DFT results

compound, space group, theory, remark, energy of formation [eV per atom]
Mo4Ta3, R-3m, vdW-DF-cx, doubtful: it includes the strain energy of another functional's geometry, -0.18
HfTi2SiO8, Imm2, r2SCAN, -, -3.23
Mg4La2NdAg4, Immm, r2SCAN, doubtful: it includes the strain energy of another functional's geometry, -0.08
ZrAuInTe3, Cmcm, PBEsol, -, -0.50
NiVO4, C2/m, r2SCAN, -, -1.86
V5S8, C2/m, r2SCAN, -, -1.21
Ga4AuAgPt2, Pm, PBEsol, -, -0.42
ordered Ca2AsBr0.25Cl0.25I0.5, P2/m, PET-OMat-S (machine-learned potential), -, -1.55
InIr2O6, P-31m, SevenNet-l3i5 (machine-learned potential), doubtful: the cell's symmetry or starting geometry may have kept it from a lower structure, -0.90
ordered Zr0.5Ti0.5Ge0.5Si1.5, C2, LDA, doubtful: it includes the strain energy of another functional's geometry, -0.59
Mg3RuPd2Ge3, P-62m, PBEsol, -, -0.49
ZnPtTi4, P4/mmm, LDA, doubtful: it includes the strain energy of another functional's geometry, -0.43